Calculated properties

Formula & Space group & System & Method & Remark & ε(0) \\
\hline
Cd₂SnSiP₄ & I-4, no. 82 & +2.4% biaxial strain in the (110) plane, other dimensions held & GGA-PBEsol & doubtful & 16 \\
BiO₂ & C2/c, no. 15 & - & r²SCAN+D4 & - & 26 \\
LaCuSnS₃ & P2₁/m, no. 11 & +2% biaxial strain in the (001) plane & r²SCAN & doubtful: it relaxed to a cell whose proportions differ from the given one's by over 8% & 18 \\
Ba₂SrO₃ & Immm, no. 71 & - & r²SCAN & - & 40 \\